Calculations on MoN on AlN(0001) with DFT (r2SCAN) yield an interfacial energy σ of 0.28 J/m^2.
With DFT (r2SCAN), we obtain for Ti2Co5ZnB2 (P4/mbm) an energy above the hull (EAH) of 20 meV per atom.
With r2SCAN+rVV10, we obtain for orthorhombic W2C(111)/tetragonal NbAs(001) (remark: the work of separation and contact potential missed their lab checks) a work per unit area to separate the interface into two free surfaces of 2.93 J/m^2 and a ΔΦ (film relative to the substrate) of -0.23 eV.
Calculations on tetragonal Hf2IrGa2 (P4/mnc, #128) with DFT (r2SCAN) yield a size of the Ir NMR quadrupolar coupling CQ of 105 MHz and an Ir NQR frequency ν_NQR (highest line) of 52.4 MHz.
When PbCrO4 (P21/c) is measured, the band gap is 2.3 eV. Calculations on PbCrO4 (P21/c) (on the r2SCAN structure) with G0W0@r2SCAN yield a calculated lowest direct bandgap of 3.31 eV.
With r2SCAN with HSE06 band edges, we obtain for interstitial Ni in 2H-BaNiO3 (P63/mmc) (in the growth that favours it most) a defect formation energy E^f for a mid-gap Fermi level of 0.89 eV.
With r2SCAN+rVV10, we obtain for triclinic PaSe4Br6 (P-1, #2) an electron effective mass of 23.00 mₑ.
Calculations on tetragonal Mg2ZnIn8 (P4/mmm, #123) with DFT (r2SCAN) yield an energy above the hull (EAH) of 44 meV per atom.
With r2SCAN+rVV10 shifted to the HSE06 gap, we obtain for Ho2SiI2 (R-3m) (remark: 4f levels left out) a direct absorption coefficient at 589 nm of 32 per μm.
Calculations on MnFe6Ga6 (Immm) with r2SCAN with spin–orbit coupling yield a magnetocrystalline anisotropy constant of 0.058 MJ/m³, a magnetic anisotropy ΔE of 0.0093 meV per magnetic atom, a magnetocrystalline anisotropy field μ₀H_A of 0.13 T, a magnetic hardness parameter of 0.24 and a theoretical maximum energy product of 103 kJ/m³.
With DFT (r2SCAN), we obtain for orthorhombic ScHfIr4Si2 (Amm2, #38) a size of the Hf NMR quadrupolar coupling CQ of 486 MHz and a Hf NQR frequency ν_NQR (highest line) of 104 MHz.
Calculations on interstitial O in Ca2Hf7O16 (R-3) (in the growth that favours it most) with r2SCAN with HSE06 band edges yield a defect formation energy E^f for a mid-gap Fermi level of -0.42 eV.
Calculations on tetragonal MgOs2O6 (P4_2/mnm, #136) with DFT (r2SCAN) yield an Os-site Vzz of 7.67 ×10²¹ V/m² and an Os quadrupolar asymmetry parameter ηQ of 0.83.
With DFT (r2SCAN), we obtain for hexagonal Hf3NiRhAuAl3 (P-6, #174) a size of the Au NMR quadrupolar coupling CQ of 288 MHz and an Au NQR frequency ν_NQR (highest line) of 144 MHz.
Calculations on LiMgPdSn-type MnFeCoGe with DFT (r2SCAN) yield a universal anisotropy factor AU of 2.3.
Calculations on holes in tetragonal Na2CaP4O12 (P4/nbm, #125) with r2SCAN with spin–orbit coupling yield a peak thermoelectric power factor per relaxation time at 900 K of 10 ×10¹⁰ W/(m K² s).
Calculations on Cd vacancy in Cd4Te3Se (R3m) (site 3a at 0 0 0.49) with hybrid DFT (HSE06) yield a (0/2+) level relative to the valence band maximum of 0.09 eV.
With DFT (r2SCAN), we obtain for monoclinic CrNi3Pd4 (C2/m, #12) a distance between the nearest nickel and palladium atoms of 2.59 Å and a distance between the nearest chromium and palladium atoms of 2.64 Å.
Calculations on trigonal SrB12H12 (strontium closo-dodecaborate) (P31c, #159) (at 600 K) with DFT (r2SCAN) yield a percent 4-phonon contribution to τ⁻¹ of heat-carrying phonons of 15 and a Wigner coherence term as a percentage of total κL of 24.
With r2SCAN with spin–orbit coupling, we obtain for tetragonal KNi2S2 (I4/mmm, #139) a magnetocrystalline anisotropy constant of 1.04 MJ/m³, a magnetic anisotropy ΔE of 0.29 meV per magnetic atom, a magnetocrystalline anisotropy field μ₀H_A of 7.3 T, a magnetic hardness parameter of 3.20 and a theoretical maximum energy product of 25 kJ/m³.
With DFT (r2SCAN), we obtain for tetragonal NiRhPt2 (I4/mmm, #139) a Pt-site Vzz of 1.00 ×10²¹ V/m² and a Pt quadrupolar asymmetry parameter ηQ of 0.00.
Calculations on monoclinic Cs3U2S7 (C2/m, #12) with r2SCAN+rVV10 yield a ΔEf of -1.6 eV per atom.
With r2SCAN+rVV10, we obtain for Ba4AgAu (C2/c) a ρλ along the worst axis of 54.9 ×10⁻¹⁶ Ω m².
Calculations on triclinic SrAg2CuCl6 (P1, #1) with r2SCAN+rVV10 shifted to the HSE06 gap yield a n(589 nm) of 1.35, a direct absorption coefficient at 589 nm of 14 per μm and an ideal PCE at 0.5 μm absorber thickness (direct transitions only) of 25.9 %.